GaTl₂Cs₃O₆ (C2/m) by LDA -> theoretical band gap 1.22 eV
IrCuK₂H₆ (P-3m1), (11-20) surface, 11.3 Å thick layer by HSEsol -> theoretical band gap 2.78 eV
InLu₂F₇ (Cmmm) by HSE06 -> theoretical band gap 5.12 eV
MnLi₂TeO₆ (C2), (100) surface, 4.7 Å thick layer by HISS -> theoretical band gap 3.64 eV
In₂Ba₄O (I4₁/amd) by HISS -> theoretical band gap 0.00 eV
NbZr₃Hf, (010) film, around 14 Å in thickness, indices relative to the ordered structure's axes by MS-B86bl -> theoretical band gap 0.00 eV
Ga2AsSb (Pmn21), (100) surface, 8.3 Å film by HISS -> theoretical band gap 1.61 eV; vs lab value: bulk GaAs0.5Sb0.5 (alloy, F-43m): band gap 0.81 eV
GdRbO₂ (R-3m), (11-20) surface, 7.0 Å thick layer by HISS -> theoretical band gap 3.59 eV